Computed values

layered hexagonal (held flat) AlN with B on 16.7% of the cation sites (stress-free, one quasi-random Al40B8N48 cell) was studied in DFT-r2SCAN (remark: not checked against measurements), where its energy above the wurtzite phase equals 298.4 meV per formula unit.

the dissociation of adsorbed CH$_{3}$CH into adsorbed CH$_{3}$ and CH on Si-terminated hexagonal MoSi$_{2}$(10-11) was studied in optB88-vdW//rev-vdW-DF2 (remark: the same calculation in rev-vdW-DF2 missed its lab check), where its activation energy (E$_{a}$) relative to the adsorbed reactant state equals 1.79 eV.

Within DFT-r2SCAN, a Zn atom (bonded to 5 O; 2.40 Å from the defect) at an O vacancy holding one H (charge -1; as H on metal; the missing O was bonded to 3 Ga; nearest metals Ga at 1.8 Å, Ga at 2.0 Å, Ga at 2.3 Å, In at 2.8 Å and Ga at 2.9 Å) in non-crystalline In–Ga–Zn oxide with [In]:[Ga]:[Zn] = 1:4:1 (remark: not checked against measurements; a learned potential made the glass; metals trap two of the electrons, and in HSE06 such forms are almost never as stable as charge +1; includes a lasting rearrangement of the glass; without the cell's charged background, about 0.2 eV higher per unit of positive charge; with the core hole its sign may differ) is found to have an initial-state Zn 1s core-level binding energy shift relative to the Zn average in the defect-free film of -0.14 eV and a Zn 1s binding energy shift in the initial-state approximation, relative to the same atom without the defect of -0.01 eV.

Within DFT (LDA), MgO with the sodium chloride structure ((111) film clamped to the lattice of TiN, space group R-3m, pseudocubic axes a ≤ b ≤ c) (remark: the same calculation in PBEsol on the r2SCAN+rVV10 structure missed its lab check; functionals give different space groups) is found to have an a-axis high-frequency permittivity ε$_{∞}$ of 3.11, an ε^∞_bb of 3.11 and an optical dielectric constant along the c axis of 3.11.

Within DFT-r2SCAN, a N interstitial defect (N$_\text{i}$) in diamond cubic silicon [Fd-3m, cubic] (remark: may be far off, from a poor partition) is found to have a QTAIM charge of the N atom with the defect in the +1 charge state of -2.43 e, a QTAIM charge of the N atom with the defect in the 0 charge state of -2.44 e and a QTAIM charge of the N atom with the defect in the -1 charge state of -2.16 e.

Within PBE0-D3(BJ)//ωB97X-D3(BJ), the gas-phase dissociative ionization e⁻ + GaMe2(PH3) → GaMe2 + PH3⁺ + 2 e⁻ (remark: not checked against measurements) is found to have a thermodynamic energy threshold E$_{thr}$ at 0 K of 10.08 eV.

Within DFT-PBEsol, the band of the C-C stretch of CH3 bonded to C (mixed with the wag of CH2 bonded to C and Si; one mode per cell) at the reacting site after the step O-H* + Si(nPr)Cl3 → O-Si(nPr)Cl2* + HCl on α-cristobalite SiO$_{2}$(101) with a single-silanol density of 4.9 nm⁻² (in-plane cell area of 1.6 nm²) (remark: such values missed their lab check in r2SCAN+rVV10; the product may have lower forms) is found to have a ν̃_harm of 1033 cm-1.

the reaction H$_{3}$PO$_{4}$ + Ge(OH)$_{4}$ → H$_{2}$O + P(O)(OH)$_{2}$(OGe(OH)$_{3}$) in water (un-ionized molecules at 1 M in pure water, without explicit solvation) was studied in ωB97M-V/C-PCM//B3LYP-D4 (remark: checked against only a few measurements), where its Gibbs free energy change for the reaction at 25 °C equals 7.5 kJ mol⁻¹.

C on O's site in hexagonal La2O3 [P-3m1] (in its lowest form at each charge) was studied in DFT-HSE06 (remark: not checked against measurements), where its min eig(P$_{ij}$), elastic dipole tensor, q = -2, E$_{F}$ − E$_{VBM}$ = 0 (positive for expansion) equals 9.0 eV, its elastic dipole P$_{mid}$ (intermediate eigenvalue, positive for outward expansion of the crystal), charge -2, E$_{F}$ = VBM equals 9.8 eV and its largest principal value of the elastic dipole tensor in charge state -2 with the Fermi level at the VBM (positive for lattice expansion) equals 9.8 eV.

Within ωB97M-V//ωB97X-D3(BJ), the reaction ReO$_{2}$F$_{3}$(g) → ReOF$_{3}$(g) + O(g) (remark: not checked against measurements) is found to have a BDE(0 K) of 5.40 eV.

a free-standing (101) slab of polar orthorhombic (Pca21) HfO$_{2}$ with 12 cation layers (polar along c, each face carrying 3 H$_{2}$O per 36 Å² cell, with 1 H⁺ fewer on the positive face and 1 more on the negative face) was studied in r2SCAN+rVV10 (remark: not checked against measurements), where its average M–O_3c bond length on the negative polar face equals 2.11 Å, its Bader charge averaged over O atoms bound to 3 cations on the face with negative polarization charge equals -1.31 e, its average cation–OH bond length for 1-fold coordinated OH on the negative polar surface equals 2.05 Å, its Bader charge averaged over OH species bonded to 1 cation at the surface with negative bound charge equals -0.69 e, its mean distance from OH to its 2 neighboring cations at the surface with negative polarization charge equals 2.20 Å and its mean atoms-in-molecules (AIM) charge of OH shared by 2 cations on the negatively poled face equals -0.70 e.

A Zn atom (bonded to 3 O and 1 H; to 4 O without the defect; 1.67 Å from the defect) at interstitial H (charge -1; as H on metal; nearest metals Zn at 1.7 Å, Zn at 1.7 Å, Ga at 2.8 Å, Ga at 3.0 Å and Ga at 3.4 Å) in non-crystalline In–Ga–Zn oxide with [In]:[Ga]:[Zn] = 1:3:2 was studied in LAK on r2SCAN geometries (remark: such values missed their lab check; a learned potential made the glass; usually not the lowest form at this charge), where its ⁶⁷Zn quadrupolar coupling constant C_Q equals -21.9 MHz.

The reaction SiH2* → SiH* + H* (decomposition of an adsorbed fragment; the group's H moves to a surface Si atom that is two bonds from its site) bridging the two atoms of one dimer (Si and Ge) on otherwise clean silicon (001)-(2×1) surface (A = 2.36 nm² per surface cell) was studied in transition-state theory on rev-vdW-DF2//r2SCAN+rVV10 (remark: r2SCAN+rVV10 missed its lab check on barriers; the path was followed in a higher electronic state), where its lg(k/s⁻¹) at 400 °C equals 6.6, its lg(k/s⁻¹) at 600 °C equals 8.1, its lg(k/s⁻¹) at 800 °C equals 9.1 and its lg(k/s⁻¹) at 1000 °C equals 9.7.

Within scalar-relativistic CCSD(T), a pair of neutral Zn and Pb atoms in vacuum (lowest potential curve found, separated-atom asymptote set to zero) (remark: not checked against measurements; lacks spin-orbit coupling, which matters here) is found to have a V(r = 1.8 Å) of 5.751 eV, a V(r = 2 Å) of 2.014 eV, a V(r = 2.2 Å) of 0.391 eV and a V(r = 2.4 Å) of -0.265 eV.

Bi$_{3}$Ba [Pm-3m, cubic] (r2SCAN-relaxed structure) was studied in r2SCAN with spin–orbit coupling (remark: without dispersion, so weakly bound layers or chains may lie too far apart; the lattice has imaginary phonons at 295 K in one or more functionals), where its ρλ at constant λ equals 18.3 ×10⁻¹⁶ Ω m².

polar orthorhombic (Pca21) HfO2 with N on 3.12% of the anion sites and compensating vacancies on 1.56% of the O sites (stress-free, Hf32O61N2 cell, lowest unconstrained path found for polarization reversal in 32 formula units) was studied in DFT-PBEsol (remark: not checked against measurements), where its energy barrier to polarisation reversal, ΔE$_{b}$ equals 51.7 meV per formula unit.

SiCl$_{2}$ on β-Si$_{3}$N$_{4}$(0001) with surface coverages of 6.0 NH$_{2}$/nm² and 6.0 NH/nm² (coverage 0.67 × 10¹⁴ cm⁻², molecular state) was studied in r2SCAN+rVV10 (remark: not checked against measurements; at best metastable, as a reacted form is lower in r2SCAN+rVV10), where its adsorption energy E$_{ads}$ (negative = exothermic) equals -1.67 eV.

Within r2SCAN ΔSCF, an O atom (of a hydroxyl; neighbours Zn at 1.94 Å (which has 4 O), Zn at 2.11 Å (4 O), In at 2.30 Å (6 O); H at 0.975 Å; 0.98 Å from the defect) at interstitial H (charge +1; as a hydroxyl; nearest metals Zn at 2.3 Å, Zn at 2.5 Å, Zn at 2.5 Å, In at 2.6 Å and In at 2.7 Å) in non-crystalline In–Ga–Zn oxide with [In]:[Ga]:[Zn] = 3:1:2 (remark: a learned potential made the glass; without the cell's charged background, about 0.2 eV higher per unit of positive charge) is found to have an E$_{B}$(O 1s) − ⟨E$_{B}$(O 1s, defect-free film)⟩ of 1.96 eV.

a pair of neutral Sc and Pt atoms in vacuum (lowest potential curve found, separated-atom asymptote set to zero) was studied in scalar-relativistic CCSD(T) (remark: not checked against measurements; lacks spin-orbit coupling, which matters here), where its V(r = 1.6 Å) equals 3.159 eV, its V(r = 1.8 Å) equals -2.417 eV and its V(r = 2 Å) equals -4.344 eV.

Within DFT-r2SCAN, an O atom (bonded to 1 In, 1 Ga and 1 Zn; 3.24 Å from the defect) at an O vacancy (charge 0; the missing O was bonded to 3 In and 1 Ga; nearest metals In at 1.9 Å, In at 2.0 Å, In at 2.5 Å, Ga at 2.5 Å and Ga at 2.9 Å) in InGaZnO$_{4}$ in the amorphous phase (remark: not checked against measurements; a learned potential made the glass; with the core hole its sign may differ) is found to have an initial-state O 1s core-level binding energy shift relative to the O average in the defect-free film of -0.23 eV and an O 1s binding energy shift in the initial-state approximation, relative to the same atom without the defect of 0.15 eV.

Within DFT-r2SCAN, tetragonal (P42/nmc) HfO2 with Y on 6.25% of the cation sites and compensating vacancies on 1.56% of the O sites, with the dopants filling adjacent cation planes in turn, normal to the polar phase's c axis (stress-free, Hf30Y2O63 cell) (remark: not checked against measurements; the tetragonal cell is distorted, and is tetragonal only on average; the cell is held, and may deform if free) is found to have an orientationally averaged ε$_{∞}$ of 4.67.

The O vacancy (VO) in hafnon (hafnium silicate) (charge +1, spin 1/2, about Cs symmetry, nucleus: O with 1 Si at 1.61 Å and 2 Hf at 2.22 to 2.23 Å, 1.61 Å from the atom with the most spin) was studied in r2SCAN on HSE06 geometries (remark: this charge is never the stable one), where its ¹⁷O quadrupolar coupling constant C$_{Q}$ equals 3.54 MHz and its integrated spin magnetization in the atom's Voronoi volume equals 0.085 electrons.

Within transition-state theory on r2SCAN+rVV10 with PBEsol's prefactor, a single Co adatom on Ru(0001) with 0.25 ML Al substituted into the top layer (remark: not checked against measurements; the slab's magnetism may be an artefact; the added element's arrangement is assumed) is found to have a surface-diffusion hop rate per path, lowest-barrier direction, 25 °C of 23000 s⁻¹, a surface-diffusion hop rate per path, lowest-barrier direction, 100 °C of 1e+06 s⁻¹, a surface-diffusion hop rate per path, lowest-barrier direction, 250 °C of 7.5e+07 s⁻¹ and a surface-diffusion hop rate per path, lowest-barrier direction, 400 °C of 8.2e+08 s⁻¹.

Within HSE06 + Boltzmann transport with a constant mean free path, SnAu$_{2}$Sc$_{2}$ [P4/mbm, tetragonal] (r2SCAN-relaxed structure) (remark: not checked against measurements) is found to have a Δρ$_{⊥}$/ρ$_{0}$ (orbital, averaged over three axes, Bλ = 100 T·nm) of 1.4 %, a Δρ$_{⊥}$/ρ$_{0}$ (orbital, averaged over three axes, Bλ = 1000 T·nm) of 43 %, an orbital Δρ$_{∥}$/ρ$_{0}$ averaged over three axes at Bℓ = 100 T·nm of 0.67 % and an orbital Δρ$_{∥}$/ρ$_{0}$ averaged over three axes at Bℓ = 1000 T·nm of 12 %.

Within RPBE//rev-vdW-DF2, the surface reaction Nb(CH$_{3}$)$_{3}$Cl_ads → Nb(CH$_{3}$)$_{2}$Cl_ads + CH$_{3}$_ads on NbSi$_{2}$(10-12), Si termination (remark: this method puts whole depositions too far uphill; the surface itself rearranges) is found to have a ΔE$_{rxn}$ (species adsorbed separately) of -1.39 eV.

Within ωB97M-V/SMD//B3LYP-D4, the aqueous cleavage of the Ge-H bond of Ge(SiH3)F2-H (a cluster model of SiGe) by water (3 further explicit waters, in pure water, associative path) (remark: this method missed its lab check; ωB97M-V's barriers for Ge and SiGe are far above those from measured etch rates) is found to have a ΔG‡ at 25 °C (maximum rise in G from the reactants or any prior minimum) of 118.9 kJ mol⁻¹ and a decadic logarithm of the Eyring–Polanyi rate per bond in s⁻¹ at 25 °C in neat water of -8.0.

Within HSE06-D3(BJ)//r2SCAN+rVV10, tetrakis(dimethylamido)hafnium adsorbed on a full inhibitor layer of butanal (bound by butanal + H* → C4H9O*; 3.0 per nm²), less one molecule per cell, on hydroxylated m-ZrO$_{2}$(-111) with 4.5 × 10¹⁴ bridging OH/cm² (A = 1.33 nm² per cell) (remark: not checked against measurements) is found to have an energy of molecular adsorption, with negative values meaning bound of -2.22 eV.

Within r2SCAN + T-matrix and Boltzmann transport, Si on Al's site in zinc-blende AlP [F-43m] (charge +1, no free-carrier scattering) (remark: this method missed its lab check on dopants that give free carriers; the defect's scattering is probably a little low) is found to have a threshold defect concentration (10% decrease in lattice thermal conductivity κ$_{lat}$, 300 K) of 5.6e+19 cm^-3.

An In atom (bonded to 5 O; 3.65 Å from the defect) at an O vacancy holding one H (charge +1; as H on metal; the missing O was bonded to 1 In and 2 Ga; nearest metals Ga at 1.8 Å, In at 2.0 Å, Ga at 2.7 Å, Zn at 3.2 Å and In at 3.3 Å) in non-crystalline In–Ga–Zn oxide with [In]:[Ga]:[Zn] = 2:1:1 was studied in LAK on r2SCAN geometries (remark: such values missed their lab check, which had only other elements; a learned potential made the glass), where its ¹¹⁵In NQCC (C_Q) equals 261 MHz.

Within HSE06 ΔSCF on r2SCAN+rVV10 geometries, a surface O atom (bonded to H and 3 Zn; level with the adsorbate-free surface's top heavy atom) beside the adsorbed product of the step OH* + aniline → NHPh* + H2O on hydroxylated wurtzite ZnO(0001) surface with 5.6 OH per nm² in bridge sites (at a coverage of 0.92/nm²) (remark: the slab has an unscreened polarization field; the slab's own field lowers the top's lines by roughly 0.2 eV against the substrate's; the product may have lower forms) is found to have an O 1s binding energy (referenced to the vacuum level of the adsorbate-free surface, calibrated to one measured line) of 534.17 eV and a binding energy offset of the oxygen 1s photoemission peak from the substrate's own peak of 1.05 eV.

Cl at a substitutional site (ClC) in diamond (carbon) (charge -1, spin 1, about C2v symmetry, nucleus: C with 4 C at 1.48 to 1.56 Å, 1.48 Å from the atom with the most spin, mean of 4 alike) was studied in r2SCAN on HSE06 geometries (remark: in a test radical the isotropic part was over 25% off the all-electron value), where its isotropic ¹³C hyperfine coupling constant equals -12.4 MHz and its ¹³C anisotropic hyperfine parameter b (A∥ = a + 2b) equals 0.51 MHz.

the Cu adatom defect in free-standing monolayer MoS$_{2}$ (2H phase) was studied in rev-vdW-DF2 (remark: not checked against measurements), where its zero-charge defect formation energy, bulk fcc copper reservoir equals 2.19 eV.